DFT results

We ran RPBE on diffusion of the interstitial C along the Σ3 (112)[1-10] symmetric tilt grain boundary in CsCl-type NiAl (remark: not checked against measurements) and found that its defect segregation energy with respect to bulk NiAl (negative = bound) is -0.97 eV.
When diffusion of the Al vacancy along the metastable form of the coincidence interface of NiAl(110) with N-terminated wurtzite AlN(000-1) (8:11 heterointerface supercell, azimuthal angle 12.4°, misfit strain of 3.7% and -2.7% accommodated in AlN) is calculated with r2SCAN (remark: this method missed its lab check; an idealized interface; the clean interface may be only metastable), the defect segregation energy with respect to bulk NiAl (negative = bound) is -1.55 eV.
When diffusion of the Al vacancy along the coincidence interface of NiAl(110) with bcc Ta(110) (matched at 2:3 surface cells, rotated by 0°, Ta strained by 0.1% and 0.1%) is calculated with PBEsol (remark: the same calculation in r2SCAN missed its lab check; an idealized interface), the defect segregation energy with respect to bulk NiAl (negative = bound) is -0.26 eV.